Computed values

WTl$_{2}$RbCl$_{8}$ (space group P2/m) by r²SCAN+U+rVV10 shifted to the HSE06 gap → calculated E$_{onset}$ − E$_{g}$ 0.04 eV, photon energy at which the direct absorption coefficient reaches 10 μm⁻¹ 1.52 eV, coefficient of direct absorption for 589 nm light 8.3 per μm, maximum theoretical PV efficiency for a 0.5-micrometer-thick absorber (direct absorption only) 32.1 %
Mn$_{2}$MgS$_{4}$ (space group I4$_{1}$/amd) by r²SCAN shifted to the HSE06 gap → calculated E$_{onset}$ − E$_{g}$ 0.27 eV, photon energy at which the direct absorption coefficient reaches 10 μm⁻¹ 1.48 eV, coefficient of direct absorption for 589 nm light 13 per μm, maximum theoretical PV efficiency for a 0.5-micrometer-thick absorber (direct absorption only) 24.1 %
MnAg$_{3}$O$_{4}$ (space group C2/c) by r²SCAN+U shifted to the HSE06 gap → calculated E$_{onset}$ − E$_{g}$ 0.12 eV, photon energy at which the direct absorption coefficient reaches 10 μm⁻¹ 2.12 eV, coefficient of direct absorption for 589 nm light 9.9 per μm, maximum theoretical PV efficiency for a 0.5-micrometer-thick absorber (direct absorption only) 26.8 %
YVN2 (space group P63/mmc) by r²SCAN shifted to the HSE06 gap → calculated E$_{onset}$ − E$_{g}$ 0.00 eV, photon energy at which the direct absorption coefficient reaches 10 μm⁻¹ 1.01 eV, coefficient of direct absorption for 589 nm light 47 per μm, maximum theoretical PV efficiency for a 0.5-micrometer-thick absorber (direct absorption only) 28.1 %
AgLi$_{3}$At$_{4}$ (space group I$\bar{4}$2m) by r²SCAN shifted to the HSE06 gap+SOC → calculated E$_{onset}$ − E$_{g}$ 0.02 eV, photon energy at which the direct absorption coefficient reaches 10 μm⁻¹ 3.77 eV, coefficient of direct absorption for 589 nm light 0.00 per μm, maximum theoretical PV efficiency for a 0.5-micrometer-thick absorber (direct absorption only) 11.8 %
TlC$_{3}$H$_{2}$Se (space group P$\bar{1}$) by r²SCAN shifted to the HSE06 gap → calculated E$_{onset}$ − E$_{g}$ 0.17 eV, photon energy at which the direct absorption coefficient reaches 10 μm⁻¹ 2.67 eV, coefficient of direct absorption for 589 nm light 0.00 per μm, maximum theoretical PV efficiency for a 0.5-micrometer-thick absorber (direct absorption only) 15.8 %
CsTiSeS2 (space group P-1) by r²SCAN+rVV10 shifted to the HSE06 gap → calculated E$_{onset}$ − E$_{g}$ 0.16 eV, photon energy at which the direct absorption coefficient reaches 10 μm⁻¹ 2.37 eV, coefficient of direct absorption for 589 nm light 2.8 per μm, maximum theoretical PV efficiency for a 0.5-micrometer-thick absorber (direct absorption only) 22.4 %
IrPTe (space group P2$_{1}$/c) by r²SCAN shifted to the HSE06 gap → calculated E$_{onset}$ − E$_{g}$ 0.59 eV, photon energy at which the direct absorption coefficient reaches 10 μm⁻¹ 2.11 eV, coefficient of direct absorption for 589 nm light 10 per μm, maximum theoretical PV efficiency for a 0.5-micrometer-thick absorber (direct absorption only) 16.4 %
Ag$_{6}$SrO$_{4}$ (space group Pnna) by r²SCAN shifted to the HSE06 gap → calculated E$_{onset}$ − E$_{g}$ 0.37 eV, photon energy at which the direct absorption coefficient reaches 10 μm⁻¹ 2.85 eV, coefficient of direct absorption for 589 nm light 0.013 per μm, maximum theoretical PV efficiency for a 0.5-micrometer-thick absorber (direct absorption only) 13.4 %
Rh$_{4}$BaSe$_{8}$ (space group C2/m) by r²SCAN shifted to the HSE06 gap → calculated E$_{onset}$ − E$_{g}$ 0.42 eV, photon energy at which the direct absorption coefficient reaches 10 μm⁻¹ 1.60 eV, coefficient of direct absorption for 589 nm light 30 per μm, maximum theoretical PV efficiency for a 0.5-micrometer-thick absorber (direct absorption only) 20.2 %
Bi2O2Se (space group C2/c) by r²SCAN+rVV10 shifted to the HSE06 gap → calculated E$_{onset}$ − E$_{g}$ 0.31 eV, photon energy at which the direct absorption coefficient reaches 10 μm⁻¹ 2.44 eV, coefficient of direct absorption for 589 nm light 3.4 per μm, maximum theoretical PV efficiency for a 0.5-micrometer-thick absorber (direct absorption only) 19.4 %
HfInCuSe$_{3}$ (space group Cmcm) by r²SCAN shifted to the HSE06 gap → calculated E$_{onset}$ − E$_{g}$ 0.09 eV, photon energy at which the direct absorption coefficient reaches 10 μm⁻¹ 2.26 eV, coefficient of direct absorption for 589 nm light 6.4 per μm, maximum theoretical PV efficiency for a 0.5-micrometer-thick absorber (direct absorption only) 30.4 %